DFT results

compound & space group & method & remark & d(log moment)/d(log volume) & bulk modulus [GPa] \\
\hline
Fe1 Ho1 Si1 & P4/nmm, no. 129 & r2SCAN meta-GGA & 4f moments left out & 0.27 & 99.3 \\
Ir9 Ni1 W2 & P4/mmm, no. 123 & r2SCAN meta-GGA & - & 3.68 & 347 \\
VFeIrPt & Pmmm & r2SCAN meta-GGA & - & 1.18 & 237 \\
Bi1 Ca4 Ir1 & C2/c, no. 15 & r2SCAN meta-GGA & - & -2.54 & 28.8 \\